Computed values

According to r2SCAN, As$_{Se}$ in ordered Cd$_{0.25}$Hg$_{0.75}$Se [I$\bar{4}$2m] (1 of 16 replaced) has a substitutional energy of 1.42 eV.

According to r2SCAN-L, Fe$_{V}$ in A15 V$_{3}$Co (1 of 24 replaced) (remark: doubtful: it includes the strain energy of another functional's geometry) has a substitutional energy of 0.56 eV.